formula; system; theory; remark; result
distorted bare cubic TaN(100) surface; (ethylcyclopentadienyl)(pyrrolyl)ruthenium adsorbed, 1.54 nm² cell, gas at 10 Pa; transition-state theory on r2SCAN+rVV10; "not checked against measurements; a structure isn't fully relaxed; the adsorbed molecule has a nearly broken bond; the ideal slab's distortion is peculiar to this cell"; log10(θ) at adsorption-desorption equilibrium for the intact molecule, 250 °C, reactions ignored 0.0
hydroxylated monoclinic ZrO2 (-111) surface, 4.5 bridging OH/nm², with the reaction product of O-H* + MoOCl4 → O-MoOCl3* + HCl; H2 adsorbed, 1.33 nm² cell, gas at 10 Pa; transition-state theory on rev-vdW-DF2//r2SCAN+rVV10; not checked against measurements; log10(θ) at adsorption-desorption equilibrium for the intact molecule, 250 °C, reactions ignored -8.3
hydroxylated m-HfO2(-111) (2.3 terminal OH/nm², 2.3 bridging OH/nm²); "reaction [C4H9S]* + HfCl4 → Cl* + [C4H9S]HfCl3* at a full inhibitor layer of butanethiol (bound by BuSH + OH* → C4H9S* + H2O; 3.8 per nm²), 1.31 nm² cell"; optB88-vdW//r2SCAN+rVV10; "not checked against measurements; the top may be a constrained point on the way into the layer; the top of the way in, as none of the reaction's own was located"; apparent activation energy relative to the separated reactants -0.44 eV
(0001) facet of hexagonal La2O3 bearing 10.0 hydroxyl (OH) groups per square nanometer; "reaction O-H* + Ru(EtCp)2 → O-Ru(EtCp)* + EtCpH (Ru(EtCp)2 = bis(ethylcyclopentadienyl)ruthenium) at a full inhibitor layer of butanethiol (bound by BuSH + OH* → C4H9S* + H2O; 5.8 per nm²), less one molecule per cell,, 1.20 nm² cell, gas at 10 Pa"; transition-state theory on r2SCAN+rVV10; "not checked against measurements; from a constrained structure, not a true saddle; the final products' energy is unknown; the slab has a lower form; the surface has many forms, and lower ones may exist; with estimated vibrations"; "log10 of the net turnover frequency in s⁻¹ at 150 °C, neglecting competing reactions -76.6; log10 of the net turnover frequency in s⁻¹ at 250 °C, neglecting competing reactions -62.3; log10 of the net turnover frequency in s⁻¹ at 350 °C, neglecting competing reactions -52.5"
clean TiN(100) surface; "MoCl5 adsorbed on a full inhibitor layer of butylamine (bound by BuNH2 → C4H10N* + ½ H2; 5.6 per nm²), less one molecule per cell,, 1.78 nm² cell"; transition-state theory on r2SCAN+rVV10; "not checked against measurements; with estimated vibrations"; "Arrhenius desorption activation energy of the intact molecule at 400 °C 3.55 eV; log10 of the attempt frequency for molecular desorption in s⁻¹ at 400 °C 19.3; lg(k_des/s⁻¹), molecular desorption, T = 250 °C -15.0; lg(k_des/s⁻¹), molecular desorption, T = 400 °C -7.3; lg(k_des/s⁻¹), molecular desorption, T = 550 °C -2.5"
bare W(110) slab; "reaction HfCp(NMe2)3 → C11H22HfN3* + H* (by C-H scission; HfCp(NMe2)3 = (cyclopentadienyl)tris(dimethylamido)hafnium) at a full inhibitor layer of aniline (bound by aniline → C6H6N* + ½ H2; 2.7 per nm²), less one molecule per cell,, 1.48 nm² cell, gas at 10 Pa"; transition-state theory on rev-vdW-DF2//r2SCAN+rVV10; "not checked against measurements; an unconfirmed saddle; assumes that the H is carried off; its electronic state is in doubt; with estimated vibrations"; "log10 of the net turnover frequency in s⁻¹ at 150 °C, neglecting competing reactions 2.7; log10 of the net turnover frequency in s⁻¹ at 250 °C, neglecting competing reactions 0.9; log10 of the net turnover frequency in s⁻¹ at 350 °C, neglecting competing reactions -0.4"
bare Mo(110); "reaction Mo(CO)6 → Mo(CO)5* + CO* at a full inhibitor layer of acetic acid (bound by AcOH → C2H3O* + O* + ½ H2; 3.9 per nm²), less one molecule per cell,, 1.54 nm² cell, gas at 10 Pa"; transition-state theory on rev-vdW-DF2//r2SCAN+rVV10; "not checked against measurements; from a constrained structure, not a true saddle; no saddle was found; the product can fall back, so it assumes a further step that takes 1 s; with estimated vibrations"; "log10 of the net turnover frequency in s⁻¹ at 150 °C, neglecting competing reactions 3.1; log10 of the net turnover frequency in s⁻¹ at 250 °C, neglecting competing reactions -0.4; log10 of the net turnover frequency in s⁻¹ at 350 °C, neglecting competing reactions -2.8"
clean NiAl(110) surface; reaction Ru(tmm)(CO)3 → Ru(CO)3* + tmm* (Ru(tmm)(CO)3 = tricarbonyl(trimethylenemethane)ruthenium), 0.92 nm² cell; optB88-vdW//r2SCAN+rVV10; not checked against measurements; annealed-surface reaction energy, separated reactants to adsorbed products -1.70 eV
GaN(0001) with a mixed 3:1 OH:H2O termination, one group on every top Ga atom; reaction Ru(tmm)(CO)3 → Ru(tmm)(CO)2* + CO (Ru(tmm)(CO)3 = tricarbonyl(trimethylenemethane)ruthenium), 1.05 nm² cell; rev-vdW-DF2//r2SCAN+rVV10; "r2SCAN+rVV10 missed its lab check on barriers; the polar slab has an unscreened field; the slab has a lower form"; "barrier height measured from the adsorbed state 1.72 eV; apparent activation energy relative to the separated reactants 1.30 eV"
bare WC(0001), W-terminated; "reaction Hf(NMe2)4 → Hf(NMe2)3* + NMe2* (Hf(NMe2)4 = tetrakis(dimethylamido)hafnium) at a full inhibitor layer of aniline (bound by aniline → C6H6N* + ½ H2; 3.4 per nm²), 0.88 nm² cell"; optB88-vdW//r2SCAN+rVV10; "not checked against measurements; crowded by its periodic images; from a constrained structure, not a true saddle; the layer has a lower form"; barrier height measured from the adsorbed state 6.87 eV
hydroxylated rutile SnO2(110) (4.7 terminal and 4.7 bridging OH per nm²); "reaction O-[C3H9Si]* + Hf(NMe2)4 → O-Hf(NMe2)3* + [C3H9Si]NMe2 (Hf(NMe2)4 = tetrakis(dimethylamido)hafnium) at a full inhibitor layer of (dimethylamino)trimethylsilane (bound by SiMe3(NMe2) + H* → SiC3H9* + C2H7N; 2.3 per nm²), 1.29 nm² cell"; r2SCAN+rVV10; "an unconfirmed saddle; may be too low, as electrons probably enter the slab's coarsely sampled conduction band; other bonds change too; sensitive to the slab's thickness"; "Si–N distance between the reacting atoms in the transition state 1.85 Å; Hf–O distance between the reacting atoms in the transition state 2.94 Å; Si–O distance between the reacting atoms in the transition state 1.62 Å; Hf–N distance between the reacting atoms in the transition state 2.34 Å"
native oxide of molybdenum, modeled as amorphous MoO3 with 4.1 OH per nm²; "reaction Ru(tmm)(CO)3 → Ru(tmm)(CO)2* + CO (Ru(tmm)(CO)3 = tricarbonyl(trimethylenemethane)ruthenium) at a full inhibitor layer of butylphosphonic acid (bound by BuPO3H2 + OH* → PC4H10O3* + H2O; 3.4 per nm²), less one molecule per cell,, 1.46 nm² cell, gas at 10 Pa"; transition-state theory on HSE06-D3(BJ)//r2SCAN+rVV10; "not checked against measurements; a structure isn't fully relaxed; from a constrained structure, not a true saddle; one patch of a glass that a learned potential made; the reference layer relaxed to a lower form; with estimated vibrations"; decadic logarithm of the rate coefficient in s⁻¹ for reaction out of the adsorbed state at 250 °C -9.7